First-principles data

Formula; Symmetry; Theory; Shear modulus [GPa]; Young's modulus [GPa]; expt.
InSb2Se; P4/mmm; DFT-PBEsol; 23; 62; -
β-iron disilicide; -; DFT-PBEsol; 137; 333; Young's modulus = 205 GPa
Ag1 Hg2 In1 Se4; Cm, no. 8; r²SCAN+rVV10; 12; 33; -
B3 Ba4 Li1 N6; Im-3m, no. 229; DFT (r2SCAN); 30; 78; -
Fe4 P2 Sc1; P42/mnm, no. 136; DFT (r2SCAN); 58; 151; -
Li1 O2 Ta1; P63/mmc, no. 194; DFT (r2SCAN); 118; 290; -
Cu2 Ni6 Y3; Im-3m, no. 229; DFT (r2SCAN); 55; 143; -
Li1 N5 Ti4; C2/m, no. 12; DFT (r2SCAN); 189; 454; -
CsCl-type IrGa; Pm-3m, no. 221; DFT (r2SCAN); 69; 188; -
O14 P2 Sr2 Te2 Zn3; P21/c, no. 14; r²SCAN+rVV10; 37; 95; -
Cu1 Se1 Y2; Cmcm, no. 63; DFT (r2SCAN); 36; 93; -
MgCdO2; R-3m; r²SCAN+rVV10; 80; 204; -
TiNb2Mo; Immm; DFT (r2SCAN); 50; 138; -
vanadyl arsenate; P21/c, no. 14; DFT (r2SCAN); 42; 97; -
Ba3 O3 S4 V2; P63, no. 173; DFT (r2SCAN); 20; 52; -
L10-ordered MnIr; -; DFT (r2SCAN); 151; 370; -